Calculated properties

hexagonal CaPtSi2 (P63/mmc) by HSE06 hybrid DFT (remark: doubtful: it includes the strain energy of another functional's geometry) -> heat of formation -0.8 eV/atom
monoclinic Hg2OS (Cm) by DFT-LDA (remark: doubtful: it includes the strain energy of another functional's geometry) -> heat of formation -0.3 eV/atom
HfZrRh4 (F-43m) by HSE06 hybrid DFT -> heat of formation -0.7 eV/atom
ScZn3GaSe6 (R3m) by PET-OMAD-S+D3(BJ) (machine-learned potential) -> heat of formation -0.8 eV/atom
hexagonal Mo2SnC (P-6m2) by SCAN -> heat of formation 0.2 eV/atom
MgCdO2 (Pmmn) by SCAN (remark: doubtful: it includes the strain energy of another functional's geometry) -> heat of formation -2.1 eV/atom
orthorhombic TaWMo2N4 (Pmm2) by vdW-DF-cx (remark: doubtful: it includes the strain energy of another functional's geometry) -> heat of formation -0.9 eV/atom
ZrPdIn (P63/mmc) by rev-vdW-DF2 (remark: doubtful: it includes the strain energy of another functional's geometry) -> heat of formation -0.6 eV/atom
rhombohedral Hf2RuAl3 (R-3m) by r2SCAN meta-GGA -> heat of formation -0.6 eV/atom
orthorhombic Mg2CdPd3Zn2 (Immm) by SevenNet-0 (machine-learned potential) -> heat of formation -0.5 eV/atom
cubic Pt6CuSb (Fm-3m) by HSE06 hybrid DFT -> heat of formation -0.3 eV/atom
cubic AlNbO4 (F-43m) by MS2 -> heat of formation -2.8 eV/atom
tetragonal RbHI2 (I4/mcm) by r²SCAN+D3(BJ)-ATM -> heat of formation -1.1 eV/atom
orthorhombic Ca2AgAuCu2Si4 (C222) by DFT-LDA (remark: doubtful: it includes the strain energy of another functional's geometry) -> heat of formation -0.4 eV/atom
hexagonal LiPbN (P63mc) by DFT-LDA (remark: doubtful: it includes the strain energy of another functional's geometry) -> heat of formation -0.1 eV/atom
trigonal Hf3NbCN3 (P3m1) by TPSS (remark: doubtful: it includes the strain energy of another functional's geometry) -> heat of formation -1.4 eV/atom
Cu3AsSe3S (R3m) by r2SCAN meta-GGA -> heat of formation -0.2 eV/atom
YAgSe2 (P-421m) by rev-vdW-DF2 (remark: doubtful: it includes the strain energy of another functional's geometry) -> heat of formation -1.2 eV/atom
rhombohedral NaAsSe2 (R3m) by HSE06 hybrid DFT -> heat of formation -0.5 eV/atom
orthorhombic Hg4CdSSe4 (Imm2) by vdW-DF2 -> heat of formation -0.1 eV/atom
orthorhombic ZrPtPdZn (Imm2) by RPA@r²SCAN -> heat of formation -0.8 eV/atom
Zr2NbCN (C2) by HSE06 hybrid DFT -> heat of formation -1.1 eV/atom
AuRh3 (P-6m2) by RPA@r²SCAN -> heat of formation 0.2 eV/atom
rhombohedral Pb2MgSnTe4 (R3m) by DFT (PBEsol) -> heat of formation -0.5 eV/atom